{"formula": "a free-standing (-111) film of 5 cation layers cut from monoclinic (P21/c) Hf0.5Zr0.5O2", "case": "Hf and Zr in alternate planes, with 5 H2O taken up on each face per 44 Å² cell", "xc": "PBEsol on r²SCAN+rVV10 geometries", "remark": "the same calculation in r2SCAN+rVV10 missed its lab check", "surface energy per unit area (mean of both faces, relative to the crystal and free H2O at 0 K) [J m⁻²]": -0.8, "ΔE per adsorbed H2O with respect to the clean film (negative when adsorption is favored) [eV]": -1.057}
{"formula": "freestanding (010)-oriented antipolar Pbca ZrO2 thin film with a thickness of 6 cation layers", "case": "hkl for a 10.1 × 5.3 × 5.1 Å cell, ε_biax = -3%, bare", "xc": "PBEsol in Quantum ESPRESSO on r²SCAN+rVV10 geometries", "remark": "not checked against measurements", "surface energy per unit area (mean of both faces, relative to the equally strained crystal) [J m⁻²]": 1.8}